First-principles data

Task: estimate the DFT (r2SCAN) result for ScNi6Si4 (space group P-6m2) (remark: metallic, and in good metals electrons carry most of the heat).
Answer: bulk-to-shear modulus ratio 2.45, longitudinal sound velocity 6.82 km s⁻¹, shear-wave speed cs 3.50 km s⁻¹, Debye sound velocity vD 3.92 km s⁻¹, θ_Debye 510 K and minimum lattice thermal conductivity κ_min 1.5 W/m-K